Computed values

1. IrMn2Cr (P4/mmm, no. 123): r2SCAN Cr local moment -3.15 Bohr magnetons, Mn local moment 3.69 Bohr magnetons, Ir local moment 0.49 Bohr magnetons
2. CoV2Si (Ama2, no. 40): r2SCAN Co local moment 0.85 Bohr magnetons